Simulation summary

crystal  space group  system  method  remark  result
calcium metavanadate (CaV2O6)  C2/m  selenium substitutional on vanadium, site fraction 1/6  r2SCAN  -  net spin magnetic moment per cell 1 μ_B; maximum local spin moment 0.185 μ_B
zinc blende ZnS  F-43m  rhodium substitutional on zinc, 12.5% Rh-doped  r2SCAN  -  net spin magnetic moment per cell 3 μ_B; maximum local spin moment 1.749 μ_B
monoclinic tungstia  P2_1/c  yttrium substitutional on tungsten (site 2 of 2), site fraction 1/8  r2SCAN  doubtful  net spin magnetic moment per cell 3 μ_B
Cs2Au2SnS4  Fddd  neutral H interstitial, 36-atom cell  TASK  -  net spin magnetic moment per cell 1 μ_B; maximum local spin moment 0.227 μ_B
Al4PAs3  I-42m  neutral aluminum-on-arsenic antisite defect (site 2 of 2), periodic cell with 64 atoms  HSE06  -  net spin magnetic moment per cell 2 μ_B; maximum local spin moment 0.166 μ_B
LiH3O2  C2/m  N substituting for O (3-fold site), 1 in 16  MS2  -  net spin magnetic moment per cell 1 μ_B; maximum local spin moment 0.322 μ_B
CoAg3Al3  R3m  neutral Ag vacancy (site 1 of 3), 28-atom cell  LDA  doubtful: the cells may differ in a second way, such as a distortion that only some of them made, so their differences needn't come from the stated change  net spin magnetic moment per cell 3.519 μ_B; maximum local spin moment 0.931 μ_B
monoclinic aluminum orthoniobate  C2/m  rhenium substitutional on niobium, site fraction 1/6  r2SCAN  -  net spin magnetic moment per cell 2 μ_B; maximum local spin moment 0.897 μ_B
Na2H4BO4Cl  P4/nmm  Te substituting for Cl, 1 in 4  PBEsol+SOC  -  net spin magnetic moment per cell 0.996 μ_B; maximum local spin moment 0.404 μ_B; max. abs. orbital moment on a single atom 0.375 μ_B
Ag2ZnSnS4  I-42m  Ru substituting for Ag, 1 in 10  LDA  doubtful: the run may have ended in a false, metastable or unconverged electronic or spin state  net spin magnetic moment per cell 0.007 μ_B; maximum local spin moment 0.002 μ_B
K4Ta3NbO12  Im-3m  tungsten substitutional on tantalum, site fraction 1/6  vdW-DF-cx  doubtful  net spin magnetic moment per cell 0.001 μ_B; maximum local spin moment 0.000 μ_B
Y2C3N6  C2/m  manganese substitutional on yttrium, 25% Mn-doped  PBEsol  -  net spin magnetic moment per cell 4 μ_B; maximum local spin moment 3.464 μ_B
CsLi2YBr6  P1  neutral Br vacancy (site 6 of 6), 30-atom cell  PBEsol  -  net spin magnetic moment per cell 1 μ_B; maximum local spin moment 0.145 μ_B
Mn4CrSe8  R-3m  cadmium substitutional on manganese (site 1 of 2), site fraction 1/8  HSE06  -  net spin magnetic moment per cell 31 μ_B; maximum local spin moment 4.489 μ_B
LiHAlPO5  P-1  neutral aluminum-site vacancy (site 1 of 2), periodic cell with 36 atoms  r2SCAN+rVV10  -  net spin magnetic moment per cell 3 μ_B
perovskite zinc metagermanate  Pnma  phosphorus substitutional on zinc, 25% P-doped  HSE12  -  net spin magnetic moment per cell 1 μ_B; maximum local spin moment 0.209 μ_B
carborundum (SiC)  P3m1  zinc substitutional on silicon (site 4 of 5), site fraction 1/20  r2SCAN+rVV10  doubtful: the moment doesn't fit the electron count, so bands are partly filled on this k-mesh  net spin magnetic moment per cell 0.935 μ_B; maximum local spin moment 0.162 μ_B
NpSbSe  P4/nmm  bromine substitutional on selenium, site fraction 1/8  HSE06  -  net spin magnetic moment per cell 31.47 μ_B; maximum local spin moment 3.730 μ_B
CdZn7S8  Pm  phosphorus substitutional on sulfur (site 6 of 8), site fraction 1/16  MS-PBEl  doubtful  net spin magnetic moment per cell 0.333 μ_B; maximum local spin moment 0.093 μ_B
Ga2S2Te  I41md  Sb substituting for Te, 1 in 8  BEEF-vdW  -  net spin magnetic moment per cell 0.999 μ_B; maximum local spin moment 0.314 μ_B
lanthanum vanadium trioxide (LaVO3)  Pnma  chlorine substitutional on oxygen (5-fold site), site fraction 1/24  r2SCAN+D3(BJ)  not the ground state  net spin magnetic moment per cell 17 μ_B; maximum local spin moment 1.806 μ_B
PbGaBO4  Pnma  neutral boron-site vacancy, periodic cell with 28 atoms  r2SCAN  -  net spin magnetic moment per cell 3 μ_B; maximum local spin moment 0.787 μ_B
RaMn2O3  C2/m  neutral oxygen interstitial, periodic cell with 36 atoms  PBEsol  -  net spin magnetic moment per cell 0.000 μ_B; maximum local spin moment 3.872 μ_B
C4A3 (Ca4Al6O13)  I-43m  hydrogen substitutional on oxygen (3-fold site), site fraction 1/26  LDA  doubtful  net spin magnetic moment per cell 0.209 μ_B; maximum local spin moment 0.029 μ_B
BGO (bismuth orthogermanate)  -  palladium substitutional on germanium, site fraction 1/6  PBEsol  -  net spin magnetic moment per cell 2 μ_B; maximum local spin moment 0.650 μ_B
CoNiInSb  Pmma  neutral boron interstitial defect, periodic cell with 32 atoms  HSE06  doubtful  net spin magnetic moment per cell 11.09 μ_B
MnPdO4  -  fluorine substitutional on oxygen (next to 2 Mn and 1 Pd) in a sheet, site fraction 1/24  r2SCAN+rVV10  not the ground state  net spin magnetic moment per cell 17 μ_B; maximum local spin moment 2.710 μ_B
FrAg3S2  P-3m1  neutral silver interstitial, periodic cell with 36 atoms  PBEsol  doubtful: the moment doesn't fit the electron count, so bands are partly filled on this k-mesh  net spin magnetic moment per cell 0.555 μ_B; maximum local spin moment 0.103 μ_B
corundum (aluminum(III) oxide)  -  gold substitutional on aluminum, site fraction 1/16  LDA+U  -  net spin magnetic moment per cell 2 μ_B; maximum local spin moment 0.842 μ_B
Rb3KH4  Pm-3m  neutral K vacancy, 32-atom cell  DD-r2SCANH  doubtful  net spin magnetic moment per cell 1 μ_B
In2Ga6As5Sb3  P3m1  sulfur substitutional on arsenic (site 3 of 5), site fraction 1/15  HSE06  doubtful  net spin magnetic moment per cell 0.500 μ_B; maximum local spin moment 0.051 μ_B
hafnium zirconate (HfZrO4)  I4_1md  tantalum substitutional on hafnium, site fraction 1/4  r2SCAN  -  net spin magnetic moment per cell 1 μ_B; maximum local spin moment 0.465 μ_B